DFT (r2SCAN) run on Zr2PdC (Cmcm, no. 63) finished: states at the Fermi level = 0.55 per eV per atom
DFT (r2SCAN) run on Sr3Au2Al4 (C2/m, no. 12) finished: states at the Fermi level = 0.48 per eV per atom
DFT (r2SCAN) run on Sr3IrIn3 (C2/m, no. 12) finished: states at the Fermi level = 0.60 per eV per atom
DFT (r2SCAN) run on SrAg6Zn6 (Immm, no. 71) finished: states at the Fermi level = 0.32 per eV per atom